Calculated properties

Au3In2Sn (space group Immm) | r²SCAN | resistivity times mean free path along worst axis: 9.84 ×10⁻¹⁶ Ω m²
VNi14Ge (space group P4/mmm) | r²SCAN | resistivity times mean free path along worst axis: 14.9 ×10⁻¹⁶ Ω m² | spin polarisation of current: 27 %